Simulation summary

AgCuIn2S4 [I-4] was studied in r2SCAN, where its modulus of rigidity equals 20 GPa and its Young's modulus (Y) equals 55 GPa. AgAl2 [I4/mcm] was studied in r2SCAN, where its modulus of rigidity equals 17 GPa and its Young's modulus (Y) equals 49 GPa. Zr2TiO6 [P42/mnm] was studied in r2SCAN, where its modulus of rigidity equals 104 GPa and its Young's modulus (Y) equals 270 GPa. Sc5BSe4 [I4/m] was studied in r2SCAN, where its modulus of rigidity equals 58 GPa and its Young's modulus (Y) equals 141 GPa.